* MgCdIn4O8 (R3m): HSE theoretical largest gap near E_F 2.145 eV, theoretical energy gap between occupied and unoccupied states 2.145 eV
* Pb7Se6Te (R-3m), neutral Pb vacancy (site 1 of 4), 42-atom cell: HSE theoretical largest gap near E_F 0.723 eV, theoretical energy gap between occupied and unoccupied states 0.000 eV